Formula	Space group	System	Functional	Remark	Defect formation energy [eV]
orthorhombic Cs<sub>4</sub>H<sub>3</sub>Br	#47	neutral vacant Br site (Va<sub>Br</sub>), 32-atom supercell, referenced to the pure elements	MACE-MPA-0 (machine-learned potential)	-	4.04
PdSeO<sub>3</sub>	-	neutral vacant Se site (Va<sub>Se</sub>) in a sheet, 40-atom supercell, referenced to the pure elements	AM05	doubtful: it includes the strain energy of another functional's geometry	1.88
TiPdNi4	F-43m	neutral Pd vacancy, 24-atom cell, from the pure elements	MACE-MPA-0 (machine-learned potential)	-	2.31
MgSc2VO6	P1	neutral O vacancy (site 1 of 6), 30-atom cell, from the pure elements	r2SCAN	-	5.37
tetragonal La<sub>2</sub>Cu<sub>3</sub>Ga<sub>4</sub>Ge	#115	neutral antisite Ge on the Cu sublattice (Ge<sub>Cu</sub>) (4-fold site), 40-atom supercell, referenced to the pure elements	r2SCAN	-	-0.08
W2Ru3Co3	P-6m2	neutral Co vacancy, 24-atom cell, from the pure elements	r2SCAN	-	2.24
PtPd8As2	P-1	neutral Pd vacancy (next to 2 As), 33-atom cell, from the pure elements	r2SCAN	-	0.94
trigonal Nb<sub>2</sub>WAlC<sub>2</sub>	#156	neutral vacant W site (Va<sub>W</sub>) (6-fold site), 48-atom supercell, referenced to the pure elements	vdW-DF-C09	doubtful: it includes the strain energy of another functional's geometry	2.12
monoclinic SrMg<sub>3</sub>SnN<sub>4</sub>	#8	neutral vacant N site (Va<sub>N</sub>) (site 3 of 4), 27-atom supercell, referenced to the pure elements	r2SCAN	-	3.58
monoclinic In<sub>4</sub>Ga<sub>2</sub>AlP<sub>7</sub>	#8	neutral antisite Al on the P sublattice (Al<sub>P</sub>) (site 3 of 7), 42-atom supercell, referenced to the pure elements	r2SCAN	-	3.09
orthorhombic W<sub>4</sub>Mo<sub>3</sub>CrC<sub>8</sub>	#38	neutral vacant Mo site (Va<sub>Mo</sub>) (site 3 of 3), 32-atom supercell, referenced to the pure elements	r²SCAN+rVV10	doubtful: it includes the strain energy of another functional's geometry	6.25
cubic NbVF<sub>6</sub>	#225	neutral native F interstitial (F<sub>i</sub>), 32-atom supercell, referenced to the pure elements	r2SCAN	not the ground state; doubtful: the run may have ended in a false, metastable or unconverged electronic or spin state	-2.13
tetragonal BaAgAl<sub>3</sub>	#107	neutral antisite Ag on the Al sublattice (Ag<sub>Al</sub>) (5-fold site), 25-atom supercell, referenced to the pure elements	r2SCAN	-	0.00
tetragonal RhPd<sub>8</sub>	#139	neutral vacant Pd site (Va<sub>Pd</sub>) (next to 11 Pd and 1 Rh), 27-site supercell, μ_Rh at the Rh-rich limit	PBEsol	-	1.59
HgSb2	P-3m1	neutral Hg vacancy, 27-atom cell, Sb-rich	HSE06	doubtful: it includes the strain energy of another functional's geometry	0.24
Mg3Y3CuZnGa	P3	neutral Mg vacancy, 27-atom cell, from the pure elements	r²SCAN+D3(BJ)	-	1.88